Simulation summary

crystal & system & functional & mean bond length from Mo to the ligand's O on N [Å] & mean Mo–O(oxido) bond length [Å] & average Mo–O distance to the hydroxo ligands [Å] & count of donated hydrogen bonds to outer-sphere water & number of H-bonds accepted by the solute from the outer waters \\
\hline
[MoO(NH$_2$OH)(OH)$_3$] in water & square pyramidal, doublet, ligand bound by 1 O on N, protonated at amine N; ligand, in any protonation state: hydroxylamine & B3LYP-D4/C-PCM with 12 explicit outer waters & 2.020 & 1.692 & 1.976 & 5 & 5 \\